Computed values

Calculations on Fe incorporated on the Zr sublattice (FeZr) in monoclinic zirconia (No. 14) (charge -1, 5 unpaired electrons) with r2SCAN yield a minimum principal value of the onsite force-constant tensor Φ_ii of the iron atom of 9.4 eV/Å², a Fe self-force constant in the principal direction of intermediate stiffness of 11.7 eV/Å² and an on-site IFC of Fe (stiffest axis) of 12.2 eV/Å².